Compound & Space group & Method & Remark & Formation energy [eV/atom] \\
\hline
SiGeC4N8 & P-43m & MACE-MPA-0 (machine-learned potential) & - & -0.05 \\
monoclinic La$_{3}$PdPtGe$_{4}$ & Cm, no. 8 & GGA-PBEsol & - & -0.98 \\
PoSe3 & Im-3m & HSE06 hybrid DFT & - & 0.29 \\
orthorhombic Rb$_{8}$K$_{4}$As$_{3}$P & Imm2, no. 44 & WC & doubtful: it includes the strain energy of another functional's geometry & -0.38 \\
HfZr3Ti4Pd4 & I4mm & GGA-PBEsol & - & -0.47 \\
CaPdBN & P4/nmm & SCAN+rVV10 & doubtful: it includes the strain energy of another functional's geometry & -1.12 \\
orthorhombic FeMn$_{2}$Co$_{3}$Pt$_{4}$ & Amm2, no. 38 & PET-OMat-S (machine-learned potential) & - & -0.09 \\
Na2ScO6I & R-3 & MACE-MPA-0 (machine-learned potential) & - & -1.82 \\
WCr2 & P63/mmc & MS-B86bl & doubtful: it includes the strain energy of another functional's geometry & 0.19 \\
hexagonal AsSeCl & P6$_{3}$mc, no. 186 & r²SCAN+D4 & - & -0.43 \\
Ba2CuN2 & I4/mmm & GGA-PBEsol & - & -0.41 \\
orthorhombic Ta$_{4}$Nb$_{3}$W$_{3}$ & Amm2, no. 38 & GGA-PBEsol & - & -0.05 \\